Calculated properties

Crystal & Symmetry & Method & Remark & Magnetization M [μB/atom] \\
\hline
Mn3Sb4 & C2/m & PBE & - & 1.1 \\
ReV & #221 & PBE & - & 0.0 \\
In2AgTe4 & #82 & r2SCAN+rVV10 & - & 0.0 \\
InCo2Te3 & #119 & r2SCAN & - & 0.0 \\
NiSO4 & #63 & r2SCAN & - & 0.0 \\
Li2Sc5Ag & P-6m2 & PBE & - & 0.0 \\
GaBeNb3 & #26 & r2SCAN & - & 0.0 \\
monoclinic SnCsCl3 & - & r2SCAN & - & 0.0 \\
FeMnKS3 & #20 & r2SCAN+rVV10 & - & 0.0 \\
MnCu2Te2 & #216 & r2SCAN+rVV10 & - & 0.0 \\
Rh4SrAs3 & #123 & r2SCAN & - & 0.0 \\
MgPbB2O5 & #2 & r2SCAN & - & 0.0 \\
Ta2YCsO7 & #123 & r2SCAN & - & 0.0 \\
SmLuO3 & Pnma & PBE & 4f moments left out & 0.0 \\
Ga2InOs & #14 & r2SCAN & - & 0.0 \\
inverse trirutile Cr2TeO6 & - & PBE & - & 0.0 \\
Zr5As3 & #193 & r2SCAN & - & 0.1 \\
Ti3Ru2RhAs3 & Amm2 & r2SCAN & - & 0.0 \\
PdLi2O2 & #115 & r2SCAN & - & 0.0 \\
V2InRb3O8 & #164 & r2SCAN & - & 0.0 \\
NiRb2H2 & #139 & r2SCAN & - & 0.0 \\
GaPb2Cl7 & #157 & r2SCAN+rVV10 & - & 0.0 \\
Ba3Cu2S2F4 & Cmmm & r2SCAN & - & 0.0 \\
LiCs2P7 & #1 & r2SCAN & - & 0.0 \\
NiInF6 & P-1 & r2SCAN+U & the magnetic order is undecided & 0.1 \\
FeUB4 & #65 & r2SCAN & - & 0.0 \\
ThFeI5Br & #2 & r2SCAN+U & - & 0.0 \\
Rb2LiFeO4 & Cmc21 & r2SCAN+U & - & 0.4 \\
BaSiO3 & #4 & PBE0 & - & 0.0 \\
Sr4Bi2O & I4/mmm & r2SCAN+rVV10 & - & 0.0 \\
Na7Fe3O8 & C2 & r2SCAN & - & 0.0 \\
CsInBr2 & Pmm2 & r2SCAN+rVV10 & - & 0.0 \\